Calculated properties

AM05 predicts that cubic ZrN has a density of states within about 0.2 eV of the Fermi energy of 0.333 states/eV per atom and an average Fermi velocity of 10.20 10⁵ m/s.

optB88-vdW gives ordered SrPt2Sn0.5Ge0.5Si (P-4m2) a density of states within about 0.2 eV of the Fermi energy of 0.433 states/eV per atom.

PBEsol+SOC predicts that MnCo2Al (Fm-3m) ((001) in-plane biaxial strain of +1.5%) has a density of states within about 0.2 eV of the Fermi energy of 0.568 states/eV per atom, a highest spin magnetic moment among all atomic sites of 2.618 μB and a maximum absolute m_orb over all atomic sites of 0.016 μB.

HISS+SOC predicts that Ta2V3W (R-3m) (+2% equibiaxial strain in (11-20), other strain components zero) has a density of states within about 0.2 eV of the Fermi energy of 0.278 states/eV per atom.

DFT (r2SCAN) gives ikunolite (Bi4S3) (R-3m) a density of states within about 0.2 eV of the Fermi energy of 0.150 states/eV per atom.

DFT (r2SCAN) predicts that ζ′-Au5Sn has a density of states within about 0.2 eV of the Fermi energy of 0.267 states/eV per atom.

DFT (r2SCAN) gives YPtAlGe (Cmcm) (on the lattice of LaPtAlGe) a density of states within about 0.2 eV of the Fermi energy of 0.566 states/eV per atom.

DFT (r2SCAN) predicts that Ni2AuZn (I4/mmm) ((001) in-plane biaxial strain of -2.25%) (remark: doubtful: the average over energy may be far from the value at the Fermi level itself, and can even change the other way) has a density of states within about 0.2 eV of the Fermi energy of 0.832 states/eV per atom.

r2SCAN-L predicts that ZrTaGa4 (P6/mmm) has a density of states within about 0.2 eV of the Fermi energy of 0.813 states/eV per atom.

DFT (r2SCAN) predicts that TaNb2Cr2N5 (Imm2) has a density of states within about 0.2 eV of the Fermi energy of 0.397 states/eV per atom, a spin polarization P close to the Fermi level of 3.33 % and a highest spin magnetic moment among all atomic sites of 2.759 μB.

hybrid DFT (HSE06) gives Ni3Sn4 (C2/m) (-1.2% [100] uniaxial strain) (remark: doubtful: the average over energy may be far from the value at the Fermi level itself, and can even change the other way) a density of states within about 0.2 eV of the Fermi energy of 0.313 states/eV per atom.

DFT (r2SCAN) gives PdNi2SnIn6 (Pm) a density of states within about 0.2 eV of the Fermi energy of 0.376 states/eV per atom.

DFT (r2SCAN) predicts that UCuSn (P63/mmc) has a density of states within about 0.2 eV of the Fermi energy of 0.808 states/eV per atom, a spin polarization P close to the Fermi level of 34.65 % and a highest spin magnetic moment among all atomic sites of 2.504 μB.

HLE17 gives Co3AgAl4 (P4/mmm) (external pressure of 6 GPa) a density of states within about 0.2 eV of the Fermi energy of 0.491 states/eV per atom.

HSEsol+SOC gives Nb6FeBi2 (P-62m) ((11-20) in-plane biaxial strain of -3%) a density of states within about 0.2 eV of the Fermi energy of 0.554 states/eV per atom.

DFT (r2SCAN) gives La2PdCuO6 (R-3) (+3% biaxial strain in the (0001) plane, other dimensions held) a density of states within about 0.2 eV of the Fermi energy of 0.476 states/eV per atom, an energy difference ΔE with respect to the unstrained lattice of 25.31 meV atom⁻¹ and an average in-plane normal stress (+ tensile, − compressive) of 10.68 GPa.

As measured, Mn0.50Zn0.50 (alloy, β1, CsCl type, Pm-3m) has an ordered moment of 3.4 μB (for Mn, canted, total Mn moment, neutron diffraction). vdW-DF-cx predicts that MnZn (P4/mmm) has a density of states within about 0.2 eV of the Fermi energy of 0.739 states/eV per atom, an average Fermi velocity of 3.936 10⁵ m/s, a spin polarization P close to the Fermi level of -43.98 % and a highest spin magnetic moment among all atomic sites of 2.804 μB.

WC gives a sheet of WReS4 a density of states within about 0.2 eV of the Fermi energy of 0.571 states/eV per atom.

OFR2 predicts that PtSn4-type IrSn4 (+2% [001] uniaxial strain, lateral dimensions fixed) (remark: doubtful) has a density of states within about 0.2 eV of the Fermi energy of 0.419 states/eV per atom.

DFT-LDA predicts that SnSTe (P21/m) has a density of states within about 0.2 eV of the Fermi energy of 0.317 states/eV per atom and a relative energy E_rel (reference: P2/m structure) of -22.58 meV atom⁻¹.

DFT (r2SCAN) predicts that LaY2Co2B2O3 (I4/mmm) has a density of states within about 0.2 eV of the Fermi energy of 0.318 states/eV per atom.

DFT (r2SCAN) predicts that Fe5AlSi4 (P4/mmm) has a density of states within about 0.2 eV of the Fermi energy of 0.233 states/eV per atom.

optB88-vdW gives SrRh4P3 (P4/mmm) (+3.6% shear deformation between [110] and [001]) a density of states within about 0.2 eV of the Fermi energy of 0.361 states/eV per atom.

mBEEF gives Sr2Ca3Ir2 (C2/m) a density of states within about 0.2 eV of the Fermi energy of 0.489 states/eV per atom.